Simulation summary

formula; symmetry; method; remark; result
ZrPtF6; R-3; SevenNet-0 (machine-learned potential); doubtful: it relaxed to a cell whose proportions differ from the given one's by over 8%; bulk modulus 20 GPa
AuK2H5; I4mm; DFT (r2SCAN); -; volume 17.2 Å³ per atom